{"formula": "Fe3Co4 intermetallic", "case": "(001) slab, thickness ≈ 10 Å, indexed as {100} in the underlying cubic cell, Pd substituted for the outermost Co", "xc": "HISS", "magnetic moment [μB/atom]": 2.0}
{"formula": "UNiSb2 (uranium nickel antimonide)", "sg": "P4/nmm, No. 129", "xc": "vdW-DF2", "magnetic moment [μB/atom]": 0.4}
{"formula": "(001)-oriented Cs2PuO2Cl4 surface", "sg": "C2/m, No. 12", "case": "t_film = 11.8 Å", "xc": "LDA+U", "magnetic moment [μB/atom]": 0.2}
{"formula": "IrCo5 intermetallic", "sg": "Cm, No. 8", "case": "(010) face, t_film = 6.4 Å", "xc": "r2SCAN", "magnetic moment [μB/atom]": 1.7}
{"formula": "MnZn2N3 (manganese zinc nitride)", "sg": "Cmc21, No. 36", "case": "(100) face, t_film = 4.7 Å", "xc": "WC", "remark": "not the ground state", "magnetic moment [μB/atom]": 0.3}
{"formula": "AgNiO2 (silver nickel oxide)", "sg": "C2/m, No. 12", "case": "(100) face, t_film = 10.4 Å", "xc": "r2SCAN+rVV10", "magnetic moment [μB/atom]": 0.3}
{"formula": "Ir5Co intermetallic", "sg": "Pm, No. 6", "xc": "MS1", "magnetic moment [μB/atom]": 0.3}
{"formula": "CsFe2Sb2", "sg": "I4/mmm", "xc": "PBEsol", "remark": "doubtful: the cells may differ in a second way, such as a distortion that only some of them made, so their differences needn't come from the stated change", "magnetic moment [μB/atom]": 0.7}